crystal  space group  case  method  remark  result
Ca2Pd4InSn  -  film with its surfaces parallel to the (10-10) planes, ca. 8 Å thick, outermost calcium exchanged for strontium  HSE12s  -  work function Φ 3.1 eV
HfPd2Te6  P-3m1  Pt substituting for Pd, 1 in 8  TM  doubtful: it includes the strain energy of another functional's geometry  substitutional energy -0.2 eV
La2Cu3Ga4Al  P-4m2  neutral lanthanum antisite on the gallium site (LaGa) (site 1 of 3), 30-site supercell, all Δμ = 0 relative to the elemental phases  r²SCAN+SOC  doubtful  energy of formation 1.9 eV
LaFeAl4  Pmma  (001) surface, 20.7 Å film  DFT (LDA)  -  average DOS within approximately ±0.2 eV of the Fermi level 0.665 states/eV per atom
WTi2O6  C222  niobium substitutional on tungsten (NbW), substituted fraction x = 1/4  DFT-HSE06  doubtful: it includes the strain energy of another functional's geometry  substitutional energy -3.1 eV
Co5Cu (11-20) surface  P-6m2  4.9-Å-thick slab  MEAM (force field)  -  E_surf 2.0 J/m2
EuCuGa3  I4mm  -  DFT-PBEsol  not the ground state  average DOS within approximately ±0.4 eV of the Fermi level 1.561 states/eV per atom; spin polarization around the Fermi energy 77.79 %; highest spin moment of any atom 6.698 μ_B
Mo3Te4  R-3  chlorine substitutional on tellurium (ClTe) (3-fold site), substituted fraction x = 1/16  MS-PBEl  doubtful: it includes the strain energy of another functional's geometry  substitutional energy -0.7 eV
RuCo2CuAl4  P4/mmm  neutral ruthenium monovacancy (VRu), simulation box of 32 atoms  BEEF-vdW  -  average DOS within approximately ±0.4 eV of the Fermi level 0.459 states/eV per atom
ScZn2Ge  P4/mmm  neutral hydrogen at an interstitial site (H_i), simulation box of 32 atoms  DFT-PBEsol  -  average DOS within approximately ±0.4 eV of the Fermi level 0.295 states/eV per atom
ZrNi5Zn7  C2  neutral zinc antisite on the nickel site (ZnNi) (11-fold site), simulation box of 26 atoms  DFT-PBEsol  -  average DOS within approximately ±0.4 eV of the Fermi level 0.556 states/eV per atom
ZrF4  Ccce  nanosheet, 3-layer-thick film  r²SCAN+D3(BJ)-ATM  -  VBM depth below vacuum 10.4 eV